According to AM05, a neutral P vacancy defect in Al3P2Sb in No. 44 (54-atom cell, from the pure elements) (remark: doubtful: it includes the strain energy of another functional's geometry) has a defect formation enthalpy ΔHf of 3.7 eV. According to r2SCAN, a neutral S vacancy defect (site 2 of 3) in PbCd5S3Te3 in No. 8 (36-atom cell, from the pure elements) has a defect formation enthalpy ΔHf of 3.2 eV. According to PET-OMat-S (machine-learned potential), a neutral Mg vacancy defect in MgCd2HgS4 in No. 156 (32-atom cell, from the pure elements) has a defect formation enthalpy ΔHf of 5.3 eV. According to PBEsol, a neutral vanadium vacancy defect in VNbO4 in No. 15 (24-atom cell, from the pure elements) has a defect formation enthalpy ΔHf of 2.9 eV. At the r2SCAN+SOC level, a neutral Ti vacancy defect (site 1 of 2) in Ti3NbRu4 in No. 123 (32-atom cell, from the pure elements) (remark: doubtful) shows a defect formation enthalpy ΔHf of 3.1 eV. At the r2SCAN level, the neutral B interstitial in Yb4Os7Ge6 in No. 229 (34-atom cell, from the pure elements) (remark: doubtful) shows a defect formation enthalpy ΔHf of 1.0 eV. At the SevenNet-0+D3(BJ) (machine-learned potential) level, a neutral O vacancy defect (site 8 of 10) in Li6CuB4O10 in No. 1 (42-atom cell, from the pure elements) shows a defect formation enthalpy ΔHf of 5.6 eV. According to PET-MAD-S 1.6 (machine-learned potential), a neutral Nb vacancy defect in Nb3W in No. 166 (32-atom cell, Nb-rich) has a defect formation enthalpy ΔHf of 3.0 eV. According to PET-OMat-S (machine-learned potential), a neutral S vacancy defect (site 3 of 3) in HgZn3S3Te in No. 160 (32-atom cell, from the pure elements) has a defect formation enthalpy ΔHf of 3.6 eV. According to PBEsol, a neutral N vacancy defect (site 3 of 4) in YSc4GaN6 in No. 10 (24-atom cell, from the pure elements) has a defect formation enthalpy ΔHf of 3.9 eV. According to LDA, a neutral Pt vacancy defect (site 2 of 4) in Hf2Pt9Sb in No. 123 (24-atom cell, from the pure elements) (remark: doubtful: it includes the strain energy of another functional's geometry) has a defect formation enthalpy ΔHf of 2.6 eV. At the PBEsol level, a neutral Y vacancy defect in Y2ScGaN4 in No. 12 (32-atom cell, from the pure elements) (remark: doubtful) shows a defect formation enthalpy ΔHf of 8.0 eV. At the r2SCAN level, a neutral Os vacancy defect in skutterudite LaOs4As12 (34-atom cell, from the pure elements) shows a defect formation enthalpy ΔHf of 2.9 eV. According to vdW-DF2, a neutral O interstitial in Cd3Sn3WO12 in R3 (38-atom cell, from the pure elements) (remark: doubtful: it includes the strain energy of another functional's geometry) has a defect formation enthalpy ΔHf of 2.0 eV. At the PBEsol level, a neutral N interstitial in Nb7Mo5 in Cmmm (24-atom cell, Mo-rich) shows a defect formation enthalpy ΔHf of -1.8 eV. At the HSE06 level, a neutral In vacancy defect (site 1 of 3) in Au2In3Sn in No. 115 (24-atom cell, from the pure elements) (remark: doubtful: it includes the strain energy of another functional's geometry) shows a defect formation enthalpy ΔHf of 0.7 eV.